DFT results

DFT-LDA run on manganese aluminum (P4/mmm), uniaxial strain ε = -2.25% along [001] finished: density of states within about 0.2 eV of the Fermi energy = 0.728 states/eV per atom, mean Fermi speed = 3.781 10⁵ m/s, spin polarization around the Fermi energy = -37.17 %, maximum atom-resolved spin moment = 1.947 Bohr magnetons, energy relative to the unstrained structure = 1.014 meV per atom, σ (uniaxial, tension positive) = -0.835 GPa [observed: unstrained MnAl (τ, P4/mmm): ordered moment 1.94 μB (for Mn)]
GGA-PBEsol run on LuNi5 (P6/mmm) finished: density of states within about 0.2 eV of the Fermi energy = 1.088 states/eV per atom, spin polarization around the Fermi energy = -18.35 %, maximum atom-resolved spin moment = 0.321 Bohr magnetons
r²SCAN run on Co2Pt (P-3m1), (0001) plane strained biaxially by +2%, remaining dimensions unchanged finished: density of states within about 0.2 eV of the Fermi energy = 0.760 states/eV per atom, mean Fermi speed = 4.187 10⁵ m/s, spin polarization around the Fermi energy = -60.51 %, maximum atom-resolved spin moment = 2.098 Bohr magnetons
WC run on Nb5MoSn2 (P-4m2), biaxially strained by -2% in the (001) plane finished: density of states within about 0.2 eV of the Fermi energy = 0.960 states/eV per atom
LDA+U run on CeCuPb (P6_3/mmc) finished: density of states within about 0.2 eV of the Fermi energy = 3.471 states/eV per atom, spin polarization around the Fermi energy = 83.01 %, maximum atom-resolved spin moment = 0.761 Bohr magnetons
mBEEF run on MoCu3 (P6_3/mmc) finished: density of states within about 0.2 eV of the Fermi energy = 0.739 states/eV per atom
HSE06+D3(BJ) run on VTaCS2 (P3m1) finished: density of states within about 0.2 eV of the Fermi energy = 0.229 states/eV per atom, Hill-averaged shear modulus G_H = 70.89 GPa, Young's modulus (Voigt–Reuss–Hill average) = 172.2 GPa, elastic constant C11 = 324.4 GPa, elastic constant C12 = 70.57 GPa, elastic constant C13 = 26.64 GPa
PBEsol+SOC run on YNi2Zn (Pmma) finished: density of states within about 0.2 eV of the Fermi energy = 0.711 states/eV per atom
HSE run on PdPt4Ni3 (I4/mmm), +1% biaxial strain in the (110) plane finished: density of states within about 0.2 eV of the Fermi energy = 0.418 states/eV per atom, spin polarization around the Fermi energy = -35.87 %, maximum atom-resolved spin moment = 1.403 Bohr magnetons
GGA-PBEsol run on RuNi2Cu5 (C2/m) finished: density of states within about 0.2 eV of the Fermi energy = 0.946 states/eV per atom, spin polarization around the Fermi energy = -22.93 %, maximum atom-resolved spin moment = 0.750 Bohr magnetons
GGA-PBEsol run on cobalt(III) oxide (Cmcm) (remark: not the ground state) finished: density of states within about 0.2 eV of the Fermi energy = 1.007 states/eV per atom, spin polarization around the Fermi energy = -31.95 %, maximum atom-resolved spin moment = 2.535 Bohr magnetons
TM run on BaMg2LaFe (P4/mmm) finished: density of states within about 0.2 eV of the Fermi energy = 0.904 states/eV per atom
vdW-DF2 run on Hf3Te2 (I4/mmm), uniaxial strain ε = +2.25% along [100] finished: density of states within about 0.2 eV of the Fermi energy = 0.640 states/eV per atom, energy relative to the unstrained structure = 3.503 meV per atom, σ (uniaxial, tension positive) = 1.746 GPa
r2SCAN+SOC run on TaCu3 (Fm-3m) finished: density of states within about 0.2 eV of the Fermi energy = 0.363 states/eV per atom, mean Fermi speed = 4.400 10⁵ m/s
rev-vdW-DF2 run on PtVMoTe6 (Cm) finished: density of states within about 0.2 eV of the Fermi energy = 0.356 states/eV per atom
HISS run on Zr6CrSb2 (P-62m), uniaxial strain ε = -1% along [1-100] finished: density of states within about 0.2 eV of the Fermi energy = 0.396 states/eV per atom, energy relative to the unstrained structure = 0.966 meV per atom, σ (uniaxial, tension positive) = -1.538 GPa
r2SCAN+D3(BJ) run on 1T-hafnium ditelluride (P-3m1), uniaxial strain ε = -0.8% along [11-20] finished: density of states within about 0.2 eV of the Fermi energy = 0.172 states/eV per atom, mean Fermi speed = 3.824 10⁵ m/s, energy relative to the unstrained structure = 0.487 meV per atom, σ (uniaxial, tension positive) = -0.617 GPa
TASK run on Fe3SnCd2 (P4/mmm) finished: density of states within about 0.2 eV of the Fermi energy = 0.693 states/eV per atom, spin polarization around the Fermi energy = -64.57 %, maximum atom-resolved spin moment = 3.158 Bohr magnetons
vdW-DF2 run on Hf3ZrP4O2 (Amm2) finished: density of states within about 0.2 eV of the Fermi energy = 0.151 states/eV per atom
HSE run on Ni3AuSn2Sb (Cm), biaxially strained by +2% in the (001) plane finished: density of states within about 0.2 eV of the Fermi energy = 0.343 states/eV per atom
DFT-LDA run on IrCu4Al5 (C2/m) finished: density of states within about 0.2 eV of the Fermi energy = 0.277 states/eV per atom
SCAN run on MnNbZn4 (F-43m), in the TiNbZn4 lattice finished: density of states within about 0.2 eV of the Fermi energy = 0.395 states/eV per atom, spin polarization around the Fermi energy = 29.60 %, maximum atom-resolved spin moment = 3.596 Bohr magnetons
DFT-LDA run on titanium dinitride (Pnnm), in the RuN2 lattice finished: density of states within about 0.2 eV of the Fermi energy = 0.163 states/eV per atom
MGGAC run on La4In2O (I4/mmm) finished: density of states within about 0.2 eV of the Fermi energy = 0.627 states/eV per atom